Calculations on C12H12CdCl2N4 (P-1) with r2SCAN+rVV10 yield a 4d-projected electron count per Cd site in the occupied bands of 10, an occupied Cd 4d band center relative to the valence band maximum of -7.01 eV, a 2p-projected electron count per C site in the occupied bands of 2.8, an occupied C 2p band center relative to the valence band maximum of -4.74 eV, a 2p-projected electron count per N site in the occupied bands of 3.6 and an occupied N 2p band center relative to the valence band maximum of -5.21 eV.